Computed values

Within PBEsol, monoclinic Ag4NiO2F [#12] is found to have a magnetization M of 0.0 Bohr magnetons per atom.
hexagonal Li3SCl [#186] was studied in r²SCAN, where its magnetization M equals 0.0 Bohr magnetons per atom.
Within r²SCAN, hexagonal RbMgAs [#187] is found to have a magnetization M of 0.0 Bohr magnetons per atom.
Within r2SCAN+rVV10, monoclinic ordered ReI1.5Cl2.5 [#13] is found to have a magnetization M of 0.0 Bohr magnetons per atom.
Within r2SCAN+U+rVV10, orthorhombic Fe2OF4·4H2O [#71] is found to have a magnetization M of 0.0 Bohr magnetons per atom.
Within PBE+U, FeVO4-II is found to have a magnetization M of 0.0 Bohr magnetons per atom.
Within r2SCAN+U, orthorhombic LiNiCoF6 [#65] is found to have a magnetization M of 0.2 Bohr magnetons per atom.
orthorhombic RbFe2Se3 [#63] was studied in r²SCAN, where its magnetization M equals 0.0 Bohr magnetons per atom.
trigonal HfMoO4(SeO3) [#143] was studied in r2SCAN+D4, where its magnetization M equals 0.0 Bohr magnetons per atom.
Within r²SCAN, hexagonal La3Pd3ZnP2 [#194] is found to have a magnetization M of 0.0 Bohr magnetons per atom.
tetragonal KNaCaSiO4 [#82] was studied in r²SCAN, where its magnetization M equals 0.0 Bohr magnetons per atom.
LiHo(CN2)2 [Pbcn] was studied in r2SCAN+rVV10 (remark: 4f moments left out), where its magnetization M equals 0.0 Bohr magnetons per atom.
trigonal Cs2TeO3 [#156] was studied in r2SCANh, where its magnetization M equals 0.0 Bohr magnetons per atom.
Within r²SCAN, NaOsO3 [Pnna] is found to have a magnetization M of 0.0 Bohr magnetons per atom.
hexagonal CoNiSn [#194] was studied in r²SCAN, where its magnetization M equals 0.0 Bohr magnetons per atom.
Within PBE, monoclinic Na2PtO3 [#15] is found to have a magnetization M of 0.0 Bohr magnetons per atom.